DFT results

According to PET-OMat-S+D3(BJ) (machine-learned potential), bismuthinite (Bi2S3) ((001) plane strained biaxially by +2.4%, remaining dimensions unchanged) has a strain energy of 8.422 meV/atom and an average in-plane stress (σ_xx + σ_yy)/2 (tensile > 0) of 2.048 GPa.

According to PET-OMAD-S (machine-learned potential), eta2-AlCu (C2/m) (-0.8% uniaxial strain along [100]) has a strain energy of 0.411 meV/atom and a σ_uniaxial (tensile > 0) of -1.176 GPa.

According to DFT-PBE, Sn2PbBaO6 (Amm2) ((001) plane strained biaxially by +3%, remaining dimensions unchanged) has a strain energy of 22.08 meV/atom and an average in-plane stress (σ_xx + σ_yy)/2 (tensile > 0) of 7.827 GPa.

At the PET-OMat-S (machine-learned potential) level, V3Fe3Sn2 (P-6m2) (+3% uniaxial strain along [0001]) shows a strain energy of 9.031 meV/atom and a σ_uniaxial (tensile > 0) of 6.241 GPa.

At the DFT (LDA) level, HgCdSeTe (Pmm2) (-4.5% biaxial strain in the (010) plane, other dimensions held) shows a strain energy of 48.04 meV/atom and an average in-plane stress (σ_xx + σ_yy)/2 (tensile > 0) of -6.128 GPa.

At the GFN1-xTB (tight binding) level, Ga3NO3 (P63/m) ((0001) plane strained biaxially by +1%, remaining dimensions unchanged) shows a strain energy of 1.981 meV/atom and an average in-plane stress (σ_xx + σ_yy)/2 (tensile > 0) of 2.198 GPa.

According to MACE-MPA-0 (machine-learned potential), RuPdSi (P-62m) (+2% (0001) biaxial strain) has a strain energy of 3.830 meV/atom and an average in-plane stress (σ_xx + σ_yy)/2 (tensile > 0) of 1.909 GPa.

At the DFT-PBEsol level, TaZrHf2O8 (Amm2) (under uniaxial strain of -3% in the [010] direction) shows a strain energy of 6.920 meV/atom and a σ_uniaxial (tensile > 0) of -6.644 GPa.

According to PET-OMAD-S (machine-learned potential), Ga3AlO6 (R3) (-0.8% (10-10) biaxial strain) has a strain energy of 1.470 meV/atom and an average in-plane stress (σ_xx + σ_yy)/2 (tensile > 0) of -3.128 GPa.

At the DFT-PBE level, GaAl2P3 (Cm) (+3% uniaxial strain along [001]) shows a strain energy of 8.878 meV/atom and a σ_uniaxial (tensile > 0) of 4.560 GPa.

According to PET-OMat-S (machine-learned potential), YScTa2O8 (P2) (+1.5% biaxial strain in the (010) plane, other dimensions held) has a strain energy of 6.861 meV/atom and an average in-plane stress (σ_xx + σ_yy)/2 (tensile > 0) of 5.685 GPa.

According to PW91, a 2D slab of WTe2 (uniaxially strained in-plane by +1.6%, normal to a shortest lattice vector) has a strain energy of 2.375 meV/atom and a 2D uniaxial stress σ (positive in tension) of 1.294 N/m.

At the DFT-PBE level, InAlSb2 (R3m) (+4.5% shear strain between [1-100] and [0001]) shows a strain energy of 4.279 meV/atom and a σ_shear of 0.907 GPa.

According to DFT (LDA), GaInSeTe (P-6m2) (+1% (0001) biaxial strain) has a strain energy of 1.344 meV/atom and an average in-plane stress (σ_xx + σ_yy)/2 (tensile > 0) of 0.786 GPa.

According to PBE+D3(BJ), CuKH3 (I4/mcm) (+3% (001) biaxial strain) has a strain energy of 3.007 meV/atom and an average in-plane stress (σ_xx + σ_yy)/2 (tensile > 0) of 1.361 GPa.

According to GFN1-xTB (tight binding), InGa2N3 (I-4m2) (-2% biaxial strain in the (001) plane) has a strain energy of 4.455 meV/atom and an average in-plane stress (σ_xx + σ_yy)/2 (tensile > 0) of -2.588 GPa.

At the DFT (r2SCAN) level, Sn2CuAg5 (Pmm2) (under uniaxial strain of +3% in the [100] direction) (remark: doubtful) shows a strain energy of 3.312 meV/atom.

According to PET-OMat-S (machine-learned potential), Mg3ZnO4 (C2/m) (+1.5% biaxial strain in the (001) plane, other dimensions held) has a strain energy of 4.761 meV/atom and an average in-plane stress (σ_xx + σ_yy)/2 (tensile > 0) of 5.017 GPa.

At the vdW-DF level, anatase HfO2 (I41/amd) (-1% biaxial strain in the (001) plane) shows a strain energy of 2.003 meV/atom and an average in-plane stress (σ_xx + σ_yy)/2 (tensile > 0) of -2.542 GPa.

At the DFT-PBEsol level, Zn3Li2Te4 (P-43m) (-0.8% (111) biaxial strain) shows a strain energy of 0.806 meV/atom and an average in-plane stress (σ_xx + σ_yy)/2 (tensile > 0) of -0.594 GPa.

According to MACE-MPA-0+D3(BJ) (machine-learned potential), MoWS4 (P-6m2) (-1.2% (0001) biaxial strain) has a strain energy of 5.735 meV/atom and an average in-plane stress (σ_xx + σ_yy)/2 (tensile > 0) of -4.420 GPa.

At the MACE-MPA-0 (machine-learned potential) level, Sn2Cu3Ag3 (Pmm2) (+2% (001) biaxial strain) shows a strain energy of 3.595 meV/atom and an average in-plane stress (σ_xx + σ_yy)/2 (tensile > 0) of 1.679 GPa.

At the DFT (LDA) level, HgZnS2 (P3m1) (+1% biaxial strain in the (11-20) plane) shows a strain energy of 1.382 meV/atom and an average in-plane stress (σ_xx + σ_yy)/2 (tensile > 0) of 1.112 GPa.

At the rigid-ion Morse (force field) level, Zn2MgO3 (P3m1) (+0.75% (0001) biaxial strain) shows a strain energy of 0.636 meV/atom and an average in-plane stress (σ_xx + σ_yy)/2 (tensile > 0) of 1.138 GPa.

According to MACE-MPA-0+D3(BJ) (machine-learned potential), O3-RhNaO2 (R-3m) (-1.5% (0001) biaxial strain) has a strain energy of 4.287 meV/atom and an average in-plane stress (σ_xx + σ_yy)/2 (tensile > 0) of -4.202 GPa.

According to GFN1-xTB (tight binding), Sn3Ge6Si (R3m) ((0001) plane strained biaxially by +1%, remaining dimensions unchanged) has a strain energy of 2.404 meV/atom and an average in-plane stress (σ_xx + σ_yy)/2 (tensile > 0) of 1.416 GPa.

According to PET-OMat-S (machine-learned potential), NiPd2Pt5Si8 (Pm) (under uniaxial strain of +1.2% in the [010] direction) has a strain energy of 0.767 meV/atom and a σ_uniaxial (tensile > 0) of 1.409 GPa.

According to PET-OMat-S (machine-learned potential), Ga6As3PSb2 (P1) (+3% (001) biaxial strain) has a strain energy of 17.02 meV/atom and an average in-plane stress (σ_xx + σ_yy)/2 (tensile > 0) of 3.423 GPa.

At the DFT (LDA) level, GeBiSbTe4 (R3m) (-0.5% biaxial strain in the (0001) plane) shows a strain energy of 0.377 meV/atom and an average in-plane stress (σ_xx + σ_yy)/2 (tensile > 0) of -0.404 GPa.

According to DFT (LDA), a 2D slab of BiSbS3 (uniaxially strained in-plane by -1.5%, normal to a shortest lattice vector) has a strain energy of 1.423 meV/atom and a 2D uniaxial stress σ (positive in tension) of -1.154 N/m.

At the DFT-PBEsol level, W2TeO9 (Cmmm) (under uniaxial strain of -2.4% in the [001] direction) shows a strain energy of 17.04 meV/atom and a σ_uniaxial (tensile > 0) of -15.48 GPa.

According to PET-OMat-S (machine-learned potential), Ag4SbAs (P4mm) (+1.5% uniaxial strain along [100]) has a strain energy of 0.557 meV/atom and a σ_uniaxial (tensile > 0) of 0.614 GPa.